* BaPdCuGa$_2$ [P4/nmm]: HSE06 hybrid DFT (remark: doubtful: it includes the strain energy of another functional's geometry) formation energy -0.50 eV per atom
* CuAg$_3$Cd$_2$Si$_2$S$_4$Te$_4$ [C2]: r2SCAN meta-GGA formation energy -0.36 eV per atom